DFT results

We ran PET-OMat-S+D3(BJ) (machine-learned potential) on monoclinic Cd1 Cl4 Zn1 (C2/m) and found that its bulk modulus B is 22 GPa.
When monoclinic Pt1 S1 Se3 Sn1 (C2/m) is calculated with LAK (remark: doubtful: it includes the strain energy of another functional's geometry), the E_form is -0.39 eV per atom.
We ran DFT (PBEsol) on L11 CoPt (R-3m) and found that its DOS within ~0.4 eV of EF is 1.130 states/eV per atom, its spin polarization near EF is -61.36 % and its largest atomic spin magnetic moment is 1.860 μB. As measured, CoPt (CuAuI type, P4/mmm) has an ordered moment of 1.6 μB (for Co, ordered).
When the rhombohedral Al1 Ga4 P5(11-20) surface (R3m) (slab thickness = 3.8 Å) is calculated with DFT-LDA, the electron affinity (EA) is 3.83 eV.